DFT results

| formula | space group | functional | result |
|---|---|---|---|
| Mo₅Sb₄ | I4/m, tetragonal | DFT (r2SCAN) | average Bader volume of Mo 16.4 Å^3; average Bader volume of Sb 24.0 Å^3 |
| InGe₂TaO₈ | I4̄m2, tetragonal | DFT (r2SCAN) | average Bader volume of In 10.5 Å^3; average Bader volume of Ge 7.9 Å^3; average Bader volume of Ta 8.8 Å^3; average Bader volume of O 12.7 Å^3 |
| Zr₂Cr₃Ir | Cmcm, orthorhombic | DFT (r2SCAN) | average Bader volume of Zr 14.8 Å^3; average Bader volume of Cr 14.5 Å^3; average Bader volume of Ir 24.7 Å^3 |
| NaLi₂ZnF₆ | C2/c, monoclinic | DFT (r2SCAN) | average Bader volume of Na 7.9 Å^3; average Bader volume of Li 3.1 Å^3; average Bader volume of Zn 7.4 Å^3; average Bader volume of F 15.6 Å^3 |